| Crystal | System | Functional | Remark | Adsorption energy E_ads (negative = exothermic) [eV] |
|---|---|---|---|---|
| iPrOH adsorbed on dried amorphous SiO2, with strained, exposed Si and 1.4 free OH per nm² | coverage 0.69 per nm², intact | rev-vdW-DF2//r²SCAN+rVV10 | the same calculation in r2SCAN+rVV10 missed its lab check; one small patch, and a learned potential made the glass; the surface is metastable, as it has a lower form; at best metastable, as a reacted form is lower in r2SCAN+rVV10 | -1.35 |